Calculated properties

According to DFT-PBEsol, the (100) facet of Al5P2Sb3 (#119) (slab thickness = 8.3 Å) has a calculated Eg^dir of 0.766 eV.